Task: estimate the r²SCAN+rVV10 result for 2H-MoTe2 (P63/mmc) with S on 6.25% of the Te sites (1.6×10²¹ cm⁻³) (bulk layered crystal, periodic array of neutral dopants, at the undoped r2SCAN+rVV10 lattice, site symmetry 3m) (remark: not checked against measurements).
Answer: mean nearest-neighbour distance of sulfur 2.431 Å, S off-center displacement 0.34 Å and average first-shell distance around the replaced atom in the undoped lattice 2.722 Å